r2SCAN on HSE06 geometries predicts that the complex formed by F in an interstitial position and N incorporated on the O sublattice (Fᵢ–N_{O}) in c-In₂O₃ (spin-1/2 center with charge -1 and roughly C1 symmetry) (remark: a lower, rearranged state exists) has a net spin on all the F atoms of 0.00 electrons, a net spin on all the In atoms of -0.01 electrons, a net spin on all the N atoms of 0.83 electrons and a net spin on all the O atoms of 0.18 electrons.